DFT results

Calculations on Ag2TiSiO5 [P4/nmm] with r²SCAN yield a conduction-band density-of-states effective mass of 0.55 m_0, a conduction-band effective DOS at 300 K of 1e+19 per cm³, an energy distance from the lowest conduction band to the next of 0.86 eV, an effective mass of holes of 1.3 m_0, a m*_DOS,h of 1.3 m_0 and an effective valence band density of states (300 K) of 3.7e+19 per cm³.

With r²SCAN+U+rVV10, we obtain for Cd3MnCl8 [R-3m] a VB1–VB2 splitting in the spin channel of the VBM of 0.11 eV.

Calculations on Sr2Cu2S3 [C2/m] with r²SCAN yield a m*h,b of 0.70 m_0, a hole effective mass at 3° from the normal to the bc plane of 1.3 m_0 and a mh* (3° from c) of 3.3 m_0.

Calculations on C9H11O3N [P1] with r²SCAN+rVV10 shifted to the HSE06 gap yield an index of refraction at 589 nm along a principal axis tilted 50° from a of 1.53, a principal index of refraction at λ = 589 nm with vibration direction 45° from c of 1.79 and a RI at 589 nm (vibration direction 42° from b) of 1.90.

Calculations on Rb3Zn2F9 [R-3c] with r²SCAN yield a Zn 3d PDOS at EF (states/eV/Zn atom) of 1.11 and a F 2p PDOS at EF (states/eV/F atom) of 0.83.

Calculations on Mn2C [Pnnm] with r²SCAN yield a volume of 10.6 A^3/atom.

Calculations on Ag7In4Ga [C2/m] with r²SCAN yield an unscreened plasma frequency of 5.54 eV, an rms Fermi velocity ⟨v_F²⟩^(1/2) of 9.88 ×10⁵ m/s, a ρλ of 16.8 ×10⁻¹⁶ Ω m², an ωp,min of 4.56 eV, a highest plasma frequency ωp in any direction of 6.70 eV and a ρλ product along the best axis of 12.6 ×10⁻¹⁶ Ω m².

Calculations on Ba2CaPo3 [P-3m1] with HSE06 yield a calculated Eg^dir of 2.44 eV, a calculated band gap including spin-orbit coupling of 1.15 eV and a calculated minimum direct band gap with spin-orbit coupling of 1.66 eV.

With r²SCAN, we obtain for HfNiRhAu [Pmmm] an unscreened plasma frequency of 2.50 eV, an rms Fermi velocity ⟨v_F²⟩^(1/2) of 4.92 ×10⁵ m/s, a ρλ of 49.5 ×10⁻¹⁶ Ω m², an ωp,min of 2.31 eV, a highest plasma frequency ωp in any direction of 2.70 eV and a ρλ product along the best axis of 46.9 ×10⁻¹⁶ Ω m².

With r²SCAN+U, we obtain for NaLiUI6 [P-31c] an electric field gradient Vzz at Na of -0.061 ×10²¹ V/m², a ηQ(Na) of 0.00, a modulus of the sodium nuclear quadrupole coupling e²Qq/h of 0.152 MHz, a frequency of the uppermost Na NQR line of 0.076 MHz, an electric field gradient Vzz at Li of -0.006 ×10²¹ V/m² and a ηQ(Li) of 0.00.

With r²SCAN+rVV10, we obtain for BaCuPS4 [I-4] an enthalpy of formation of -0.96 eV per atom.

With r²SCAN, we obtain for TiTaPdAu [P4mm] an enthalpy of formation of -0.43 eV per atom.

With r²SCAN+rVV10, we obtain for AuV2Te6 [C2/m] an enthalpy of formation of -0.33 eV per atom.

Calculations on BaPdF6 (barium hexafluoropalladate) [R-3m] with HSE06 yield a calculated bandgap of 4.30 eV.

Calculations on C12H11N3O5 [P21] with r²SCAN+rVV10 yield a conduction-band density-of-states effective mass of 7.5 m_0, a conduction-band effective DOS at 300 K of 5.1e+20 per cm³, an energy distance from the lowest conduction band to the next of 0.04 eV, an effective mass of holes of 4.6 m_0, a m*_DOS,h of 9.0 m_0 and an effective valence band density of states (300 K) of 6.8e+20 per cm³.

With r²SCAN, we obtain for YScGa6 [P4/mmm] a real part of the dielectric function at 633 nm of -12 and an imaginary part of the dielectric function at 633 nm of 36.